Simulation summary

At the WC level, SbAs [R3m] (under +3% shear between [11-20] and [0001]) shows a density of states within about 0.2 eV of the Fermi energy of 0.098 states/eV per atom.

According to LDA, NbZrN<sub>2</sub> [P-6m2] has a density of states within about 0.2 eV of the Fermi energy of 0.370 states/eV per atom.

According to LDA, MgGaP<sub>2</sub>C<sub>2</sub> [Pmm2] (remark: doubtful) has a density of states within about 0.2 eV of the Fermi energy of 0.266 states/eV per atom.

According to PBEsol, Au<sub>3</sub>NiSn<sub>4</sub> [P-3m1] has a density of states within about 0.2 eV of the Fermi energy of 0.352 states/eV per atom.

At the PBEsol level, Ti2WN3 [Immm] shows a density of states within about 0.2 eV of the Fermi energy of 0.440 states/eV per atom.

At the PBE level, Ti<sub>6</sub>GaBSb [P-6] (+1% [0001] uniaxial strain, lateral dimensions fixed) shows a density of states within about 0.2 eV of the Fermi energy of 0.692 states/eV per atom, a strain energy per atom of 0.481 meV atom⁻¹ and a σ<sub>uniaxial</sub> (tensile > 0) of 1.939 GPa.

According to SCAN, NbSi [Cmmm] has a density of states within about 0.2 eV of the Fermi energy of 0.495 states/eV per atom.

At the optB88-vdW level, ZrC [Fm-3m] (cell parameters taken from TiC) shows a density of states within about 0.2 eV of the Fermi energy of 0.125 states/eV per atom.

At the PBE level, ScN [Fm-3m] (+2% uniaxial strain along [111], other dimensions held) shows a density of states within about 0.2 eV of the Fermi energy of 0.025 states/eV per atom.

At the PBEsol level, TaAs [P-6m2] shows a density of states within about 0.2 eV of the Fermi energy of 0.142 states/eV per atom.

At the PBEsol level, L12 Fe3Ga [Pm-3m] (+1.5% uniaxial strain along [001]) (remark: doubtful) shows a density of states within about 0.2 eV of the Fermi energy of 0.451 states/eV per atom and a spin polarization around the Fermi energy of -28.49 %.

At the PBEsol level, CuSn<sub>3</sub> [P6<sub>3</sub>/mmc] (cell parameters taken from CuIn<sub>3</sub>) (remark: doubtful) shows a density of states within about 0.2 eV of the Fermi energy of 0.516 states/eV per atom.

According to PBEsol+D3(BJ), InAs [P4/mmm] (cell parameters taken from InSb) has a density of states within about 0.2 eV of the Fermi energy of 0.510 states/eV per atom.

According to optB86b-vdW, ZnSiN2 [P-6m2] has a density of states within about 0.2 eV of the Fermi energy of 0.278 states/eV per atom and a mean Fermi speed of 4.890 10⁵ m/s.

According to PBE, Mo [Im-3m] has a density of states within about 0.2 eV of the Fermi energy of 0.633 states/eV per atom, a mean Fermi speed of 7.740 10⁵ m/s, a Voigt–Reuss–Hill shear modulus of 117.4 GPa, a Hill Young's modulus E<sub>H</sub> of 306.4 GPa, a stiffness matrix element C11 of 460.5 GPa and a stiffness matrix element C12 of 161.4 GPa. When it is measured, the shear modulus is 126 GPa (polycrystal, 293 K), the Young's modulus is 324 GPa (bcc), the C11 is 450 GPa (bcc) and the C12 is 176 GPa (bcc, single crystal, 298 K).

At the PBE level, Cu<sub>3</sub>AsP<sub>2</sub>Cl<sub>2</sub> [Fmm2] shows a density of states within about 0.2 eV of the Fermi energy of 0.443 states/eV per atom.